First-principles data

Q: What does r²SCAN+rVV10 give for RbBeBr3 (C2/m)?
A: The volume is 29 Å³ per atom.